Simulation summary

Ba2RuNbO6 in P4/mmm was studied in r2SCAN meta-GGA (remark: doubtful: it includes the strain energy of another functional's geometry), where its formation energy equals -2.61 eV per atom. NaCu3O2 in R-3m was studied in WC, where its formation energy equals -0.61 eV per atom. Sc2Se3 (scandium(III) selenide) in R-3m was studied in r2SCAN+rVV10, where its formation energy equals -1.92 eV per atom. chalcopyrite CuInSe2 in I-42d was studied in PET-OMat-S (machine-learned potential), where its formation energy equals -0.44 eV per atom. Experiment gives CuInSe2 (I-42d) a formation enthalpy of -200 kJ/mol, or -0.52 eV/atom.